Simulation summary

| compound | space group | method | D_calc [g/cm^3] | ΔE vs. competing phases [meV atom⁻¹] | atomization energy per atom [eV atom⁻¹] |
|---|---|---|---|---|---|
| K6BaS4 | P42/nmc, #137 | r²SCAN | 2.07 | 41 | 3.16 |